Simulation summary

trigonal GaIn3B2P6 (space group P3m1, no. 156); LDA (remark: doubtful: it includes the strain energy of another functional's geometry); formation energy: 0.0 eV/atom
rhombohedral V2TaC2 (space group R-3m, no. 166), using the HfV2C2 cell parameters; optB88-vdW; density of states within about 0.2 eV of the Fermi level: 0.587 states/eV per atom
trigonal Ga3In3P4Sb2 (space group P3m1, no. 156), applied [11-20]–[1-100] shear of +4.5%; r2SCAN+rVV10; energy relative to the unstrained cell: 5.986 meV/atom; shear stress: 1.503 GPa
orthorhombic Ga3AlN4 (space group Amm2, no. 38); r2SCAN; volume: 12 Å³/atom
Sc2InGaO6 (space group P-3m1); HSE06; formation energy: -2.6 eV/atom
cubic LaAg4Ba (space group F-43m, no. 216); BEEF-vdW; formation energy: -0.2 eV/atom
tetragonal TiGe2 (space group I4/mmm, no. 139); r2SCAN (remark: without LO-TO splitting); highest zone-center phonon frequency: 199 cm-1
Ir2InGa (space group P4/mmm); optPBE-vdW; lowest optical phonon at the zone centre (negative if imaginary): 54.98 cm⁻¹
cubic Li3PTe4 (space group P-43m, no. 215); r2SCAN (remark: doubtful: two programs disagree under PBEsol); mean lattice thermal conductivity at 300 K: 0.754 W/(m K); mean lattice thermal conductivity at 300 K with a single isotope of each element: 0.761 W/(m K)
tetragonal CuRu2Hf3 (space group P4/mmm, no. 123); optB88-vdW (remark: doubtful: it includes the strain energy of another functional's geometry); formation energy: -0.6 eV/atom
SrAuO2 (space group C2/m); r2SCAN+D4; mean electronic relative permittivity: 5.833; long-wavelength refractive index (mean over directions): 2.415
cubic TaKO3, applied [001]–[110] shear of +1.2%; SCAN; energy relative to the unstrained cell: 0.634 meV/atom; shear stress: 1.320 GPa
tetragonal CuRhAg2 (space group P4mm, no. 99); MS1; density of states within about 0.2 eV of the Fermi level: 0.696 states/eV per atom; mean Fermi velocity: 4.181 10⁵ m/s; spin polarisation near the Fermi level: -41.76 %; largest spin moment on one atom: 0.667 μB
La2SbSe (space group P4/mmm); LDA; elastic constant C13: 16.14 GPa; elastic constant C33: 184.9 GPa; elastic constant C44: 21.67 GPa; Poisson's ratio (Hill average): 0.272; longitudinal speed of sound in a polycrystal: 4.295 km/s; transverse speed of sound in a polycrystal: 2.405 km/s
tetragonal Al3MoNbTi3 (space group P4mm, no. 99); SevenNet-l3i5 (machine-learned potential) (remark: doubtful: it relaxed to a cell whose proportions differ from the given one's by over 8%); formation energy: -0.3 eV/atom
cubic MgBa2H6 (space group Fm-3m, no. 225); r2SCAN+D3(BJ) (remark: without LO-TO splitting); highest zone-center phonon frequency: 1272 cm-1